{"formula": "ZrNbBa2O6", "sg": "P4/mmm", "xc": "SCAN", "remark": "doubtful: it includes the strain energy of another functional's geometry", "ΔHf [eV/atom]": -3.34}
{"formula": "AlFe4Gd", "sg": "P6/mmm", "xc": "PBE+U", "ΔHf [eV/atom]": -0.20}
{"formula": "AgNaB2Te4", "sg": "I422", "xc": "PET-OMat-S (machine-learned potential)", "ΔHf [eV/atom]": 0.08}
{"formula": "ordered Sc0.25In0.25Al0.5N", "sg": "P1", "case": "ordered, space group P1, 67% unlike pairs", "xc": "PET-MAD-S 1.6 (machine-learned potential)", "ΔHf [eV/atom]": -1.27}
{"formula": "ordered NiAs0.5Sb0.5", "sg": "P-6m2", "xc": "PBE", "ΔHf [eV/atom]": -0.25}
{"formula": "TiWN", "sg": "Pmn21", "xc": "PET-OMat-S (machine-learned potential)", "ΔHf [eV/atom]": -0.86}
{"formula": "AlBN2", "sg": "P-6m2", "xc": "LDA", "ΔHf [eV/atom]": -0.76}
{"formula": "KNiF4", "sg": "C2/m", "xc": "PBE+U", "ΔHf [eV/atom]": -2.35}